Simulation summary

crystal & space group & theory & result \\
\hline
MgCdB₂₄C₄ & Imm2, no. 44 & r2SCAN & total magnetic moment per atom 0.0 μ_B/atom \\
Zr₃Mo₃GeC₅ & R3m, no. 160 & PBEsol & density 7.87 g/cm³; N(EF) 0.35 per eV per atom \\
Be₅PoTe₄ & R3m, no. 160 & HSE06 & calculated Eg 2.3 eV \\
ScAl2N3 & Pmn21 & r2SCAN & cell volume per atom 11 Å3/atom \\
tetragonal tantalum oxyphosphate & - & r2SCAN & ε_elec from r2SCAN 3.77 \\
MgMnTi₃O₈ & Pmn2₁, no. 31 & r2SCAN+U & density 3.85 g/cm³ \\
ScSiS₃ & P3̄1m, no. 162 & r2SCAN+rVV10 & formation enthalpy -1.4 eV atom⁻¹ \\
LiHf₃S₆ & P3̄m1, no. 164 & r2SCAN+rVV10 & density 6.04 g/cm³; energy relative to competing phases 17 meV/atom; E_coh 5.79 eV atom⁻¹; N(EF) 0.26 per eV per atom \\
K₂CaPb(CO₃)₂F₂ & Pmm2, no. 25 & rev-vdW-DF2 & total magnetic moment per atom 0.0 μ_B/atom \\
Sc₆GeSe₅(131) surface & C2/m, no. 12 & r2SCAN & surface energy γ 0.6 J/m2 \\
trifluorosulfonium tetrafluoroborate & P2₁2₁2₁, no. 19 & HSE06 & calculated Eg 7.5 eV \\
CaNd3Te4 & I4/mmm & r2SCAN & density 6.35 g/cm³; energy relative to competing phases 13 meV/atom; N(EF) 0.42 per eV per atom \\